1. tetragonal titanium iridium nickel germanide (TiIrNi$_{2}$Ge$_{2}$) (space group P4mm): DFT-PBEsol (remark: without LO-TO splitting) highest zone-center phonon 306 cm-1
2. monoclinic Pt$_{3}$AgNi$_{4}$ intermetallic (space group P2/m): PET-OMat-S (machine-learned potential) (remark: without LO-TO splitting) highest zone-center phonon 267 cm-1
3. cubic barium indium oxide (Ba$_{3}$InO) (space group Pm$\bar{3}$m): DFT-PBEsol (remark: without LO-TO splitting) highest zone-center phonon 145 cm-1
4. trigonal Sn$_{3}$SeTe$_{2}$ (space group P$\bar{3}$m1), in the unit cell of Pb$_{3}$SeTe$_{2}$: PET-OMat-S (machine-learned potential) (remark: without LO-TO splitting) highest zone-center phonon 123 cm-1
5. Cr4Fe2PtNi3 (space group P4mm): MACE-MPA-0 (machine-learned potential) (remark: without LO-TO splitting) highest zone-center phonon 242 cm-1
6. rhombohedral SbGaN$_{2}$ (space group R$\bar{3}$m): SevenNet-0 (machine-learned potential) (remark: without LO-TO splitting) highest zone-center phonon 579 cm-1
7. L12 TiPd3 (space group Pm-3m), +2.4% biaxial strain in the (111) plane, other dimensions held: DFT-r2SCAN (remark: without LO-TO splitting) highest zone-center phonon 197 cm-1
8. cubic Ta$_{15}$Ru intermetallic (space group Pm$\bar{3}$m): PET-OMAD-S (machine-learned potential) (remark: without LO-TO splitting) highest zone-center phonon 179 cm-1